Simulation summary

Calculations on Ti$_4$BN$_2$ [Cmcm] with linear response in r²SCAN yield an electron-phonon coupling constant λ of 0.31.
With linear response in r²SCAN, we obtain for the titanium vanadium carbide Ti$_2$V$_2$C$_3$ [C2/m] an electron-phonon coupling constant λ of 0.26.
With linear response in r²SCAN, we obtain for V8N [P42/mnm] an electron-phonon coupling constant λ of 0.63.
Calculations on the holmium nickel germanide HoNiGe$_3$ [Cmmm] with linear response in r²SCAN yield an electron-phonon coupling constant λ of 0.46.
With linear response in r²SCAN, we obtain for the Ho-Rh-Ga compound Ho$_3$Rh$_3$Ga$_8$ [Immm] an electron-phonon coupling constant λ of 0.60.
Calculations on the niobium rhodium phosphide NbRhP [Pnma] with linear response in PBEsol yield an electron-phonon coupling constant λ of 1.01.
With linear response in r²SCAN, we obtain for the K-Ag-Cd compound KAgCd [Imm2] an electron-phonon coupling constant λ of 0.30.
Calculations on Sc$_4$SiSe$_3$ [I4/mmm] with linear response in r²SCAN yield an electron-phonon coupling constant λ of 0.28.
With linear response in PBEsol, we obtain for Pt7InGe2 [I4/mmm] an electron-phonon coupling constant λ of 0.34.
With linear response in r²SCAN, we obtain for Sc$_5$SbTe$_4$ [I4/m] an electron-phonon coupling constant λ of 0.56.
With linear response in r²SCAN, we obtain for Tb3P2Se [P-3m1] an electron-phonon coupling constant λ of 0.18.
Calculations on Zr$_4$C$_2$O [C2/m] with linear response in r²SCAN yield an electron-phonon coupling constant λ of 0.35.
As measured, Nb (Im-3m) has an electron–phonon coupling constant of 0.97 (empirical, from tunnelling and Tc data). Calculations on Nb (niobium) with linear response in r²SCAN yield an electron-phonon coupling constant λ of 1.60.
With linear response in PBEsol, we obtain for the niobium zinc silicide Nb$_4$ZnSi [P4/mcc] an electron-phonon coupling constant λ of 0.57.
Calculations on La7Rh5 [Cm] with linear response in PBEsol yield an electron-phonon coupling constant λ of 0.64.
Calculations on the scandium germanide Sc$_5$Ge$_3$ [P6$_3$/mcm] with linear response in r²SCAN yield an electron-phonon coupling constant λ of 0.22.
Calculations on Ti$_2$ZnN MAX phase (spin-orbit: if heavy) with linear response in r²SCAN yield an electron-phonon coupling constant λ of 0.458.
With linear response in r²SCAN, we obtain for the Nb-In compound Nb$_8$In [I4/mmm] an electron-phonon coupling constant λ of 0.99.
With linear response in r²SCAN, we obtain for the magnesium titanium nitride MgTi$_3$N$_4$ [R$\bar{3}$m] (spin-orbit: if heavy) an electron-phonon coupling constant λ of 0.70.
Calculations on Sc4TiN5 [I4/mmm] with linear response in PBEsol yield an electron-phonon coupling constant λ of 0.35.
With linear response in r²SCAN, we obtain for the Zr-Cu-Al compound ZrCu$_7$Al$_5$ [Imm2] an electron-phonon coupling constant λ of 0.23.
Calculations on TbNi2Ir3 [P6/mmm] with linear response in r²SCAN yield an electron-phonon coupling constant λ of 0.56.
With linear response in r²SCAN, we obtain for L10 PdZn [P4/mmm] an electron-phonon coupling constant λ of 0.18.
Calculations on ZrPt6Ga [P4/mmm] with linear response in r²SCAN yield an electron-phonon coupling constant λ of 0.29.